[vdW-DF-cx] Cd3Se2Te [Cc], (010) surface plane, film 7.6 angstroms in thickness: VBM depth below vacuum = 5.62 eV
[MACE-MPA-0 (machine-learned potential)] Ti4Fe [I4/m] (remark: without LO-TO splitting): highest optical phonon frequency at Γ = 227 cm^-1
[BEEF-vdW] Zr3Ni4Si2 [P31m], Vac_Zr[0], relative to the pure elements, supercell of 27 atoms (remark: doubtful: it includes the strain energy of another functional's geometry): E_f = 3.46 eV
[LDA] Mg2Cu3Zn [P63/mmc]: DOS within ~0.4 eV of E_F = 0.332 states/eV per atom
[r2SCAN] Cs2InBiI6 [R-3]: reciprocal of the direction-averaged inverse hole effective mass = 0.095 m_e
[revTPSS] ZnWSe4 [Pnc2]: calculated band-gap energy = 0.00 eV
[rev-vdW-DF2] PdTl2Cl6 [Fm-3m]: calculated band-gap energy = 1.27 eV
[HSE06] ZnPbSe2 [P4/mmm]: cell volume per atom = 24.6 Å³ per atom
[vdW-DF3-opt2] CaIrAu [Imma]: cell volume per atom = 19.2 Å³ per atom
[HSE06] FeCo5 [P4/mmm] (remark: doubtful: it includes the strain energy of another functional's geometry): enthalpy of formation = -0.11 eV per atom
[WC] Y3PdCu2 [P4/mmm], (101) surface, 9.8 Å film (remark: doubtful: it includes the strain energy of another functional's geometry): surface energy σ = 1.43 J m⁻²
[HISS] V2FeNiSn2 [I-42d]: calculated E_g^dir = 1.143 eV
[r2SCAN] In6GaPAs6 [R3m], neutral Ga-on-As antisite (site 1 of 6), 42-atom cell: mean outward relaxation of the nearest neighbours around the defect = -0.006 Å, largest displacement of a host atom = 0.068 Å
[rVV10] VB2F8 [C2/m], F_i[0], relative to the pure elements, supercell of 33 atoms: E_f = -2.78 eV
[r2SCAN] Mg3Y3PdCu2 [P-62m], (10-10) surface plane, film 6.4 angstroms in thickness: E_vac − E_F = 2.99 eV
[HSE06+D3] Sb2SeTe2 [P-1], two-dimensional crystal, 1-layer: conduction band minimum below the vacuum level = 4.31 eV
[LDA] ZrIrNiAl [F-43m], (110) surface plane, film 4.4 angstroms in thickness: DOS within ~0.2 eV of E_F = 0.875 states/eV per atom
[r2SCAN-L] Ta5Nb7 [Cmmm]: DOS within ~0.4 eV of E_F = 1.403 states/eV per atom
[OFR2] Al2PAs [R-3m] (remark: doubtful: it includes the strain energy of another functional's geometry): enthalpy of formation = -0.31 eV per atom
[HSE06] Al3P2As [Pm], P_Al[0] (site 3 of 6), supercell of 48 atoms: calculated widest gap in the density of states around E_F = 0.972 eV, calculated E_LUMO − E_HOMO = 0.548 eV
[MACE-MPA-0+D3(BJ) (machine-learned potential)] Ga8Te3Se5 [Pm], Se_Te[0] (site 2 of 3), relative to the pure elements, supercell of 32 atoms: E_f = -0.68 eV
[PBEsol] YNi4Sb2 [P42/mnm]: DOS within ~0.4 eV of E_F = 0.764 states/eV per atom
[r2SCAN] TaTiRu2Ni2Pt2 [Cmmm]: DOS within ~0.4 eV of E_F = 0.770 states/eV per atom, ΔH_mix relative to TaRuNiPt (Pmmm) and TiRuNiPt (Pmmm) = -4.346 meV/atom
[HSE06] TaW2Mo2Si10 [I4/mmm], Sn_Si (next to 5 Si, 1 Ta and 4 W), 2.5% Sn substitution: DOS within ~0.4 eV of E_F = 0.128 states/eV per atom